DFT results

| crystal | symmetry | case | theory | remark | highest optical phonon frequency at Γ [cm-1] |
|---|---|---|---|---|---|
| Mg2GeSiN4 | P21 | - | PET-OMAD-S (machine-learned potential) | without LO-TO splitting | 885 |
| Mo3Nb3CN5 | P3m1 | - | MACE-MPA-0 (machine-learned potential) | doubtful: it relaxed to a cell whose proportions differ from the given one's by over 8%; without LO-TO splitting | 590 |
| ZrTaCN | P4/mmm | - | DFT (PBEsol) | without LO-TO splitting | 616 |
| YAl3 | Fm-3m | - | SevenNet-0 (machine-learned potential) | without LO-TO splitting | 267 |
| LiNiMn2Sb2 | R3m | - | PET-OMat-S (machine-learned potential) | without LO-TO splitting | 462 |
| SnSb | P4/mmm | uniaxial strain ε = +0.75% along [110] | WC | without LO-TO splitting | 120 |
| NiSe | P42/mmc | +3% uniaxial strain along [001], other dimensions held | PET-OMat-S (machine-learned potential) | without LO-TO splitting | 282 |
| Al2CuTi | P4/mmm | - | DFT (PBEsol) | without LO-TO splitting | 381 |
| SnGe2Si2 | R3m | - | GFN1-xTB (tight binding) | without LO-TO splitting | 402 |
| TiHf2C3 | P-3m1 | - | PET-OMAD-S (machine-learned potential) | without LO-TO splitting | 668 |
| CdCsI2Br | Pmmm | uniaxial strain ε = +2.4% along [010] | PET-MAD-S 1.6 (machine-learned potential) | without LO-TO splitting | 124 |
| Hf2CO | R-3m | - | SevenNet-l3i5 (machine-learned potential) | without LO-TO splitting | 620 |